Compound; Symmetry; System; Theory; Result
Nb5Mo intermetallic; Cmmm; -; r2SCAN; "lattice constant a 4.528 Å; lattice constant b 14.18 Å; lattice constant c 3.282 Å; density 8.834 g/cm³; mean distance to the nearest neighbour 2.797 Å"
BeMgSi2As4; I-42m; -; r2SCAN+SOC; energy of formation -0.29 eV/atom
Nb4ZnSiC2; P-6m2; -; HSEsol; density of states within about 0.2 eV of the Fermi level 0.321 states/eV per atom
BaSrBr2I2; Imma; -; r2SCAN; "hole mass (harmonic mean over directions) 1.114 m_e; highest zone-centre vibration of the computed cell 146.5 cm⁻¹"
GaAl4As3P2; R3m; -; PBEsol; mean electron mass 0.32 m_e
LaAuAl intermetallic; Imm2; -; LDA (VWN); density of states within about 0.4 eV of the Fermi level 0.673 states/eV per atom
PbB2ZrSO5; P1; -; SevenNet-l3i5 (machine-learned potential); bulk modulus 53 GPa
RhAsSe; P213; ε_biax = -1.5% in the (111) plane; PBEsol; calculated smallest direct gap 1.258 eV